| compound | case | functional | remark | C_Q (e²qQ/h) of ¹⁷O [MHz] |
|---|---|---|---|---|
| amorphous InGaZnO4 (cooled at 270 K/ps) | O atom (bonded to 3 In at 2.06 to 2.17 Å), defect-free, quenched sample 5 | r²SCAN with semicore states | such values missed their lab check; a learned potential made the glass | 6.15 |